Computed values

* tetragonal Ga1 La2 Zn7 (space group P-4m2, No. 115): r2SCAN meta-GGA density of states within about 0.4 eV of the Fermi energy 0.533 states/eV per atom
* rhombohedral La1 P2 Y1 (space group R-3m, No. 166), substitutional Se on the P site, 25% Se doping: DFT (PBEsol) density of states within about 0.4 eV of the Fermi energy 0.247 states/eV per atom